Calculated properties

Calculations on a vanadium substitutional on Ti in antiferrodistortive strontium titanium trioxide (charge 0, spin 1/2, about C1 symmetry, nucleus: Ti with 6 O at 1.87 to 2.05 Å, 3.87 Å from the atom with the most spin, mean of 2 alike) with DD-PBE0 on HSE06 geometries (remark: not checked against measurements; some of the distortion may be the host's own) yield an e²qQ/h of ⁴⁷Ti of 3.80 MHz.
With PBEsol on HSE06 geometries, we obtain for a Ru substitutional on Ti in rutile titanium(IV) oxide (P4$_{2}$/mnm) (charge +1, spin 3/2, about D2h symmetry, nucleus: Ti with 6 O at 1.90 to 2.00 Å, 3.01 Å from the atom with the most spin, mean of 2 alike) (remark: not checked against measurements) an e²qQ/h of ⁴⁷Ti of -13.2 MHz.
Calculations on a Ti substitutional on Hf adjacent to a Si substitutional on Hf in o-hafnium(IV) oxide (Pca2$_{1}$) (charge -3, spin 3/2, about C1 symmetry, nucleus: Ti with 7 O at 2.19 to 2.40 Å, part of the defect and with the most spin) with DD-PBE0 on HSE06 geometries (remark: not checked against measurements; a state with opposed spins is lower; the ground state is unsure; the electron may be partly the host's own) yield an e²qQ/h of ⁴⁷Ti of -25.0 MHz.
Calculations on S on C's site next to Ti on Si's site in 4H-SiC (P63mc) (4H polytype, charge +1, spin 1/2, on the quasi-cubic site of C and the quasi-cubic site of Si, about Cs symmetry, nucleus: Ti with 4 C at 1.97 to 2.40 Å, 1 S at 2.39 Å and 1 Si at 2.64 Å, part of the defect and with the most spin) with HSE06 (remark: not checked against measurements; not fully relaxed) yield an e²qQ/h of ⁴⁷Ti of 38.1 MHz and an EFG asymmetry parameter η of 0.69.